Calculated properties

Na3TeF [Pm-3m, No. 221] was studied in LDA, where its CBM effective mass equals 0.22 m_0.